RbSnBr2F (space group P21/m) by r2SCAN+rVV10 → effective mass of holes at 19° to the c-axis 0.64 m₀, hole effective mass along the b axis 0.95 m₀, hole mass 19° off the bc-plane normal 5.3 m₀
Ag3BiF7 (space group Cm) by r²SCAN → hole effective mass along the b axis 30 m₀
ordered Mg0.5Cd0.5GeP2 (space group I-4, No. 82) by r²SCAN → in-plane (ab) hole effective mass 0.58 m₀, m*h,∥c 0.39 m₀
KTmCl4 (space group C2/c, No. 15) by r2SCAN+rVV10 → a-axis hole mass mh,a 1.1 m₀
MgGa2O4 (space group Cm) by r²SCAN → hole mass 5° off the bc-plane normal 3.1 m₀, hole effective mass along the b axis 7.7 m₀, effective mass of holes at 5° to the c-axis 16 m₀
tetragonal silver tantalate by r²SCAN → in-plane (ab) hole effective mass 1.5 m₀, m*h,∥c 0.96 m₀
SrCuCmSe3 (space group Cmcm, No. 63) by r2SCAN+rVV10 → a-axis hole mass mh,a 0.89 m₀, m*h,∥c 1.1 m₀, hole effective mass along the b axis 1.9 m₀
C8H20AuF6N4P (space group C2/m) by r2SCAN+rVV10 → hole effective mass along the b axis 2.3 m₀, a-axis hole mass mh,a 8.2 m₀
Sr2CrF6 (space group P4_2/mnm, No. 136) by r2SCAN+U → in-plane (ab) hole effective mass 42 m₀
InNbO4 (space group Pnc2) by r²SCAN → m*h,∥c 1.3 m₀, a-axis hole mass mh,a 1.9 m₀, hole effective mass along the b axis 11 m₀
Na2LiBiBr6 (space group R3, No. 146) by r2SCAN+rVV10 → in-plane (ab) hole effective mass 2.8 m₀, m*h,∥c 35 m₀
GdSbO2Br2 (space group P4mm) by r2SCAN+rVV10 → in-plane (ab) hole effective mass 0.88 m₀, m*h,∥c 9.9 m₀